Crystal	Space group	Method	Formation energy per atom [eV per atom]
Ti1 Zn10 Zr1	C2/m	r²SCAN+D3(BJ)-ATM	-0.2